Computed values

amorphous SiO₂ with 4.1×10¹⁴ OH/cm², reaction O-H* + Cu(hfac)2 → O-Cu(hfac)* + Hhfac (Cu(hfac)2 = bis(hexafluoroacetylacetonato)copper) at a full inhibitor layer of (dimethylamino)trimethylsilane (bound by SiMe3(NMe2) + H* → SiC3H9* + C2H7N; 2.8 per nm²), less one molecule per cell,, 1.45 nm² supercell by r²SCAN+rVV10 (remark: an unconfirmed saddle; one patch of a glass that a learned potential made; the slab has a lower form) → shorter of the two reacting H-O distances at the TS 1.06 angstrom, max of the two reacting H-O distances at the TS 1.49 angstrom, shortest reacting Cu–O distance at the TS (of 3) 1.86 angstrom, largest of 3 reacting Cu–O interatomic distances at the saddle point 2.36 angstrom